Calculated properties

compound  symmetry  system  functional  remark  result
In-Ga-Zn oxide (amorphous, 2:1:2 metal atomic ratio)  -  O atom (bonded to 1 In and 3 Zn; 3.51 Å from the defect) at an O vacancy holding one H (charge +1; as H on metal; the missing O was bonded to 1 In, 1 Ga and 1 Zn; nearest metals Ga at 1.9 Å, Zn at 2.2 Å, Zn at 2.7 Å, In at 3.0 Å and Ga at 3.7 Å)  LAK on r²SCAN geometries  such values missed their lab check; a learned potential made the glass  ¹⁷O quadrupolar coupling constant C_Q -2.10 MHz
α-Al2O3  R-3c  V(O)-Ge(Al) pair, net spin 1 μB at charge 0 and 0 μB at charge -1  HISS  such values missed their lab check  E(q = 0, R_eq of q = -1) − E(q = 0, R_eq of q = 0) 1.36 eV; Huang–Rhys factor S for relaxation in charge state 0 from the geometry of charge state -1 23; effective phonon energy at charge 0, 0/-1 configuration coordinate 49 meV; E(q = -1, R_eq of q = 0) − E(q = -1, R_eq of q = -1) 1.39 eV; Huang–Rhys factor S for relaxation in charge state -1 from the geometry of charge state 0 23; effective phonon energy at charge -1, 0/-1 configuration coordinate 52 meV
gaseous CH2Br  -  name: bromomethyl radical  binary-encounter-Bethe (BEB) theory on G0W0 levels//ωB97X-D3(BJ)  not checked against measurements  total electron-impact ionization cross section at 10 eV 0.114 Å²; total electron-impact ionization cross section at 12 eV 0.460 Å²; total electron-impact ionization cross section at 15 eV 1.43 Å²; total electron-impact ionization cross section at 20 eV 3.13 Å²; total electron-impact ionization cross section at 30 eV 5.36 Å²; total electron-impact ionization cross section at 50 eV 6.97 Å²
amorphous indium-zinc oxide (1:1 In:Zn)  -  O atom (bonded to 2 In and 2 Zn; 3.44 Å from the defect) at interstitial H (charge +1; as a hydroxyl; nearest metals Zn at 2.5 Å, Zn at 2.5 Å, Zn at 2.5 Å, In at 2.7 Å and In at 2.8 Å)  HSE06 on r²SCAN geometries  such values missed their lab check; a learned potential made the glass; includes a lasting rearrangement of the glass  ¹⁷O quadrupolar coupling constant C_Q 2.19 MHz
Al(N(CH3)2)3 adsorbed on Al/Ni-terminated NiAl(110) precovered with 2.4 Me-amd per nm²  -  1.64 nm² cell, Me-amd: N,N'-dimethylacetamidinate  rev-vdW-DF2  -  sum of net atomic Bader charges over the adsorbate -0.38 e; ΔWF on adsorption 0.13 eV; highest harmonic wavenumber of the adsorbate 3041 cm-1
gaseous V(NtBu)F3⁺  -  doublet, cation of: (tert-butylimido)trifluorovanadium  ωB97X-D3(BJ)  the ion is at best metastable  least positive Hirshfeld spin population of any fluorine atom -0.05; highest Hirshfeld atomic spin density on any F atom 0.04
hydroxylated (-111) surface of monoclinic HfO2 with 2.3 terminal OH/nm² and 2.3 bridging OH/nm²  -  band of the Hf-O stretch of OH bonded to Hf (one mode per cell) at the reacting site after the step O-H* + RuCp2 → O-Ru(C5H5)* + CpH, 1.3 nm² cell  GGA-PBEsol  not checked against measurements; the product may have lower forms; less sure, as it couples to atoms that were held; rough, from few k-points  I_IR per cell (in-plane, x + y) 47 km/mol
pristine W(110)  -  ordered monolayer of the phosphonic acid C6H2F5O3P (R-PO(OH)2 → RPO3H* + ½ H2, R = pentafluorophenyl), 3.54 molecules per nm², 2 per cell  rev-vdW-DF2  this kind of calculation missed its lab check; such changes were mostly too negative  work-function modification Δϕ due to the coating -1.17 eV
rutile SnO2  P42/mnm  Ta on Sn's site next to a vacancy of Sn, charge -2, spin 1/2, about C1 symmetry, nucleus: O with 2 Sn at 2.07 to 2.10 Å, with the most spin  HSE06 hybrid DFT  -  p contribution to the site's PAW-sphere spin magnetisation 0.724 electrons
elementary step cyclo[C(CO)CHCHCHCH]* → cyclo[C(CO)CCHCHCH]* + H* on the Pt(111) surface  -  -  optB88-vdW//rev-vdW-DF2  the same calculation in rev-vdW-DF2 missed its lab check  forward barrier E_a,fwd, referenced to the adsorbed reactant 1.34 eV; apparent activation energy relative to the gas-phase reactant -1.67 eV
(0001) LaF3 surface  -  ligand transfer F* + HBr → Br* + HF, which hands Br to a top La atom (originally bonded to 9 F), 1.33 nm² cell  r²SCAN+rVV10  this method missed its lab check on barriers; a lower path may exist  reaction barrier with respect to the adsorbed reactant 0.06 eV; transition-state energy relative to the separated reactants -0.45 eV; reverse activation energy from the adsorbed products 0.34 eV
amorphous InGaZnO4 (a-InGaZnO4)  -  O atom (bonded to 2 In and 2 Ga; 3.56 Å from the defect) at an O vacancy holding one H (charge -1; as H on metal; the missing O was bonded to 3 In and 1 Zn; nearest metals In at 2.1 Å, In at 2.1 Å, In at 2.4 Å, Zn at 2.4 Å and Zn at 3.0 Å)  HSE06 on r²SCAN geometries  such values missed their lab check; a learned potential made the glass; it may ionize in a larger cell; metals trap two of the electrons, and in HSE06 such forms are almost never as stable as charge +1  ¹⁷O quadrupolar coupling constant C_Q 1.94 MHz
α-quartz SiO2  P3221  Ge on Si's site next to interstitial O, in its lowest form at each charge  HSE06 hybrid DFT  not checked against measurements  hydrostatic strain-induced shift in formation energy for charge state q = 0 at ΔV/V = -1.5% 54 meV; hydrostatic strain-induced shift in formation energy for charge state q = 0 at ΔV/V = +1.5% -47 meV; E_form(ε_biax = -2%) − E_form(ε_biax = 0), (001) plane, q = 0 85 meV; E_form(ε_biax = +2%) − E_form(ε_biax = 0), (001) plane, q = 0 -60 meV; ΔE_form (-1% strain, uniaxial stress ∥ [100], q = 0, most stable orientation) 13 meV; ΔE_form (+1% strain, uniaxial stress ∥ [100], q = 0, most stable orientation) -25 meV
the reaction cyclo[C(CH3)(Si)CHCHCHCH]* → (MeCp)* + Si* on Si-terminated ZrSi2(021) (axes c < a < b)  -  -  r²SCAN+rVV10//rev-vdW-DF2  the same calculation in rev-vdW-DF2 missed its lab check  forward barrier E_a,fwd, referenced to the adsorbed reactant 0.28 eV
amorphous indium-gallium oxide (3:1 In:Ga)  -  In atom (with a share of the trapped electrons; neighbours O at 2.13, 2.17, 2.18 and 2.25 Å; nearest metal In at 3.07 Å; 1.74 Å from the defect) at an O vacancy (charge 0; the missing O was bonded to 4 In; nearest metals In at 1.7 Å, In at 2.2 Å, In at 2.4 Å, In at 2.8 Å and In at 3.3 Å)  r²SCAN ΔSCF  not checked against measurements; a learned potential made the glass; it may ionize in a larger cell  In 3d XPS binding energy shift vs. the mean over In atoms in the defect-free film -0.49 eV
Cl2/Ni(111), clean surface  -  coverage 1.20 per nm², reacted: split into 2 × Cl (on Ni), 1 Cl-Cl bond opened  rev-vdW-DF2  -  length of the shortest adsorbate-to-surface Cl-Ni bond 2.27 Å
bare rutile GeO2(110)  -  ordered monolayer of the sulfonic acid C10H5F17O3S (R-SO3H → RSO3* + H*, R = 1H,1H,2H,2H-perfluorodecyl, H* on a surface anion), 2.24 molecules per nm², 2 per cell  BEEF-vdW on rev-vdW-DF2 geometries  not checked against measurements; sensitive to the slab's thickness  reaction energy per molecule relative to the uncoated surface and gas-phase molecules (negative = favorable) -2.59 eV
O diffusion along the coincidence interface of Mo(110) with TiN(001)  -  matched at 12:10 surface cells, rotated by 26.2°, TiN strained by -1.9% and -4.1%  GGA-PBEsol  the same calculation in r2SCAN missed its lab check; an idealized interface  substitutional O energy relative to the most stable O site there 1.24 eV; ΔE(O_i) relative to the most stable O state there 0.00 eV
the aqueous cleavage of the Mo-O bond of MoO2(OH)-OMoO2OH (a cluster model of MoO3) by HF  -  6 further explicit waters, etchant at 1 mol/L, a path on which the metal first binds the new group  PBE0-D3(BJ)/SMD//B3LYP-D4  this method missed its lab check; the change with temperature is unreliable; the metal has fewer neighbors than in many solids, so may react far more easily than its film; the metal may hold too few waters; ωB97M-V's barriers on metals are below measured ones; forms with a further bridge, which can be much lower, were left out  log10(k_Eyring/s⁻¹) per bond at 80 °C with 1 mol/L etchant 6.3
amorphous indium-gallium oxide (1:5 In:Ga)  -  O atom (bonded to 1 In and 2 Ga; 2.73 Å from the defect) at interstitial H (charge -1; as H on metal; nearest metals Ga at 1.6 Å, In at 2.0 Å, In at 3.3 Å, Ga at 3.4 Å and Ga at 3.5 Å)  HSE06 on r²SCAN geometries  such values missed their lab check; a learned potential made the glass; usually not the lowest form at this charge; the sign means little, as η is near 1  ¹⁷O quadrupolar coupling constant C_Q 5.07 MHz
non-polar orthorhombic (Pbcn) HfO2 with Al on 12.5% of the cation sites and W on 6.25% of the cation sites  -  stress-free, one quasi-random Hf26Al4W2O64 cell  r²SCAN+rVV10  -  effective CN of O 2.8; average bond distance of O to its bonded neighbors 2.034 Å
amorphous indium-gallium oxide (1:2 In:Ga)  -  In atom (neighbours O at 2.02, 2.07, 2.10, 2.20 and 2.30 Å; nearest metal Ga at 3.01 Å; 2.72 Å from the defect) at an O vacancy (charge +2; the missing O was bonded to 3 In and 1 Ga; nearest metals Ga at 2.3 Å, In at 2.3 Å, In at 2.4 Å, In at 2.7 Å and Ga at 2.9 Å)  HSE06 ΔSCF on r²SCAN geometries  not checked against measurements; a learned potential made the glass; without the cell's charged background, about 0.2 eV higher per unit of positive charge  In 3d XPS binding energy shift vs. the mean over In atoms in the defect-free film 0.06 eV
amorphous gallium-zinc oxide (1:5 Ga:Zn)  -  O atom (bonded to 4 Zn; 3.78 Å from the defect) at interstitial H (charge +1; as a hydroxyl; nearest metals Zn at 2.3 Å, Zn at 2.4 Å, Zn at 2.4 Å, Ga at 2.6 Å and Zn at 3.1 Å)  LAK on r²SCAN geometries  such values missed their lab check; a learned potential made the glass; includes a lasting rearrangement of the glass  ¹⁷O quadrupolar coupling constant C_Q -1.44 MHz
beta-Si3N4 (0001) (clean surface)  -  N atom (bonded to 2 C and Ta, and to Si of the surface; one of 2 alike) of intact adsorbed Ta(NtBu)(NEt2)3, coverage 0.67 per nm²  r²SCAN ΔSCF on r²SCAN+rVV10 geometries  not checked against measurements; the surface is metastable, as it has a lower form  N 1s XPS binding-energy shift relative to the N with 2 C neighbours and one Ta neighbour in gas-phase Ta(NtBu)(NEt2)3 2.01 eV; initial-state part of the N 1s shift (relative to N bonded to 2 C and Ta in gaseous Ta(NtBu)(NEt2)3) 3.01 eV; final-state (screening) part of the N 1s shift (relative to N bonded to 2 C and Ta in gaseous Ta(NtBu)(NEt2)3) -1.00 eV